DFT results

crystal & case & theory & remark & stable charge across the gap of amorphous InGaZn4O7 [e] \\
\hline
V_O + 2 F near the a-HfO2/a-InGaZn4O7 interface & 1.8 Å deep in a-HfO2, measured from interface 1 & DFT-r2SCAN & one site in one model; shallow levels aren't counted & 0.00 \\
V_O near the a-Al2O3/a-InGaZn4O7 interface & a-Al2O3 side, 1.9 Å from interface 1, site with 4 Al nearest neighbors & DFT-r2SCAN & one site in one model; shallow levels aren't counted; a lower structure may be missing & 2 \\